Computed values

Formula, Symmetry, Theory, Remark, Result
CsVTe3, C222_1, MACE-MPA-0 (machine-learned potential), doubtful: it relaxed to a cell whose proportions differ from the given one's by over 8%, enthalpy of formation -0.6 eV per atom
VAl2F4, I4/mmm, MACE-MPA-0 (machine-learned potential), -, elastic stiffness c44 19.06 GPa; Voigt-Reuss-Hill Poisson ratio ν_VRH 0.293; polycrystalline longitudinal sound velocity 6.136 km s⁻¹; vt (polycrystal) 3.321 km s⁻¹; θD from the mean sound velocity 420.3 K